Calculated properties

Q: What does HSE06@PBE give for a sheet of BiNbS2Se2 (remark: doubtful: the step to a band edge, which was taken from another method's bands, may not hold here)?
A: The electron affinity is 4.77 eV.

Task: estimate the PBEsol result for Lu3ZrN4 (space group Pm-3m, No. 221) (remark: doubtful).
Answer: density of states within about 0.2 eV of the Fermi level 0.128 states/eV per atom

Q: What does PBE give for a sheet of WSeTe (+6% uniaxial strain along a shortest lattice vector)?
A: The lattice constant a is 3.563 Å, the lattice constant b is 6.180 Å, the mean distance to the nearest neighbour is 2.646 Å, the height between the outermost atoms is 3.721 Å, the shortest distance from Te to its first shell of neighbours is 2.838 Å and the longest distance from Te to its first shell of neighbours is 2.860 Å.

Task: estimate the vdW-DF-cx result for PtNiSi2 (space group Pmn21, No. 31) (+1.5% uniaxial strain along [010]).
Answer: volume 13.8 Å³ per atom

Task: estimate the PBEsol result for CrPtO2 (space group C2/m, No. 12) (+2% biaxial strain in the (010) plane).
Answer: lattice constant a 4.930 Å, lattice constant b 2.853 Å, lattice constant c 6.430 Å, density 10.56 g/cm³, mean distance to the nearest neighbour 1.981 Å and shortest distance from O to its first shell of neighbours 1.963 Å

Task: estimate the PBE result for Sr2HfSnO6 (space group P4/mmm, No. 123) (at 16 GPa).
Answer: calculated smallest direct gap 3.771 eV

Task: estimate the r²SCAN result for BaCd2P2 (space group P-3m1).
Answer: mean electron effective mass 0.15 electron masses

Task: estimate the PBEsol+D3(BJ) result for K4SnS4 (space group P-43m) (-0.75% biaxial strain in the (001) plane).
Answer: volume 27.5 Å³ per atom

Q: What does PBE give for HfWO2 (space group P-6, No. 174) (on the lattice of TiWO2)?
A: The density of states within about 0.4 eV of the Fermi level is 0.493 states/eV per atom.

Q: What does r2SCAN+rVV10 give for hcp Y (space group P63/mmc)?
A: The density of states within about 0.2 eV of the Fermi level is 1.851 states/eV per atom and the mean Fermi velocity is 2.814 10⁵ m/s.

Task: estimate the r2SCAN+D3(BJ) result for HfZrS4 (space group P1, No. 1).
Answer: density 4.909 g/cm³, mean distance to the nearest neighbour 2.539 Å, lattice constant a 6.891 Å, lattice constant b 7.295 Å and lattice constant c 11.27 Å

Q: What does GW (G₀W₀@PBEsol) give for AlBN2 (space group P3m1, No. 156)?
A: The calculated smallest direct gap is 6.619 eV.

Q: What does PBEsol give for Ga4SbP3As2 (space group Cm) (-2% biaxial strain in the (001) plane)?
A: The lattice constant a is 12.49 Å, the lattice constant b is 3.870 Å, the lattice constant c is 10.36 Å, the density is 4.817 g/cm³, the mean distance to the nearest neighbour is 2.397 Å and the shortest distance from Ga to its first shell of neighbours is 2.329 Å.

Q: What does Stillinger-Weber (force field) give for Zn5S3Te2 (space group C2, No. 5) (+3% uniaxial strain along [010])?
A: The energy relative to the unstrained cell is 4.691 meV/atom and the uniaxial stress, positive in tension is 2.162 GPa.

Q: What does SevenNet-l3i5+D3(BJ) (machine-learned potential) give for Cu2ScAlO4 (space group P-3m1, No. 164)?
A: The bulk modulus is 156 GPa.

Task: estimate the PBE+D3(BJ) result for HfPtS2Se2 (space group C2/m) (remark: doubtful).
Answer: lattice constant a 12.40 Å

Task: estimate the PBEsol result for PbCdSnTe3 (space group Cm, No. 8).
Answer: shortest distance from Sn to its first shell of neighbours 3.081 Å and longest distance from Sn to its first shell of neighbours 3.205 Å

Q: What does PET-OMAD-S+D3(BJ) (machine-learned potential) give for ZrSn3S8 (space group R-3m, No. 166) (-1.5% biaxial strain in the (0001) plane)?
A: The energy relative to the unstrained cell is 3.488 meV/atom and the mean in-plane stress, positive in tension is -1.776 GPa.

Q: What does r²SCAN give for GaP?
A: The Poisson's ratio (Hill average) is 0.243, the Vickers hardness (empirical estimate) is 8.457 GPa, the longitudinal speed of sound in a polycrystal is 6.371 km/s, the transverse speed of sound in a polycrystal is 3.711 km/s and the elastic Debye temperature is 447.4 K.
In experiments on it, the Poisson's ratio is 0.31 (single crystal), the Knoop hardness is 950 kgf/mm² (zinc-blende), the longitudinal speed of sound is 6.32 km/s (298 K), the transverse speed of sound is 3.75 km/s and the Debye temperature is 468 K (zincblende).

Q: What does PBE give for a sheet of SnPtS2Se2?
A: The hole mass (harmonic mean over directions) is 0.397 m_e.

Q: What does PBE give for PbSiO3 (space group Pm-3m, No. 221) (on the lattice of PbGeO3)?
A: The calculated band gap is 0.00 eV.

Q: What does PBEsol give for PdNiGe (space group P63/mmc)?
A: The calculated band gap is 0.00 eV.

Q: What does PET-OMat-S (machine-learned potential) give for Al6PAs5 (space group P3m1, No. 156)?
A: The lowest optical phonon at the zone centre (negative if imaginary) is 46.73 cm⁻¹.

Q: What does CHGNet 0.3.0 (machine-learned potential) give for Ba2WReO6 (space group Fm-3m)?
A: The volume is 14.2 Å³ per atom.

Q: What does PBEsol give for In2Al3N5 (space group R3m) (+1% biaxial strain in the (0001) plane)?
A: The mean electron effective mass is 0.16 electron masses.

Task: estimate the WC result for CsCl-type TiNi (at 9 GPa).
Answer: density of states within about 0.2 eV of the Fermi level 1.293 states/eV per atom and mean Fermi velocity 3.642 10⁵ m/s

Q: What does PET-OMat-S (machine-learned potential) give for NbSi3CGe3 (space group R3m, No. 160)?
A: The formation energy is 0.33 eV per atom.

Task: estimate the PBE+D3 result for K2PbZnAs2 (space group P-6m2).
Answer: calculated band gap 0.00 eV

Q: What does SevenNet-l3i5+D3(BJ) (machine-learned potential) give for Sc2GaAlS6 (space group Cm, No. 8)?
A: The volume is 19.8 Å³ per atom.

Q: What does r2SCAN+D3(BJ) give for MgSn5O6 (space group P4mm, No. 99) (-0.8% biaxial strain in the (001) plane)?
A: The lattice constant a is 3.789 Å, the lattice constant c is 14.33 Å, the density is 5.760 g/cm³, the mean distance to the nearest neighbour is 2.145 Å, the shortest distance from Sn to its first shell of neighbours is 2.190 Å and the longest distance from Sn to its first shell of neighbours is 2.242 Å.

Q: What does PBEsol give for LiSbS2 (space group R-3m, No. 166) (+1% uniaxial strain along [11-20])?
A: The lattice constant c is 18.47 Å, the density is 4.028 g/cm³, the mean distance to the nearest neighbour is 2.682 Å, the shortest distance from Sb to its first shell of neighbours is 2.735 Å, the longest distance from Sb to its first shell of neighbours is 2.741 Å and the mean transverse strain is -0.263 %.

Q: What does PBEsol give for Pd3NiGe4 (space group Pm, No. 6) (at 2.5 GPa)?
A: The volume is 14.9 Å³ per atom.